Computed values

1. Cr₂S₂Se, sheet, two layers, parallel, S over S: PBE+D3(BJ) work function φ 5.03 eV